Computed values

Q: What does HSE06 give for a regular Si-Si bond near the interface of SiO2 on Si0.75Ge0.25(001) strained to Si (1.6 Å into the Si0.75Ge0.25 from interface 1, at a site bonded to 1 O + 3 Si) (remark: one site in one model; shallow levels aren't counted)?
A: The defect charge q stable over the whole Si0.75Ge0.25 bandgap is 0.00 e.

Task: estimate the HISS result for a Si dangling bond (backed by one Ge, one O and one Si) with P in place of the Si near the interface of HfO2/SiO2 on Si0.75Ge0.25(001) strained to Si (0.6 Å into the Si0.75Ge0.25 from interface 1, the upper (001) face of Si0.75Ge0.25 against SiO2) (remark: one site in one model; shallow levels aren't counted).
Answer: defect charge q stable over the whole Si0.75Ge0.25 bandgap 0.00 e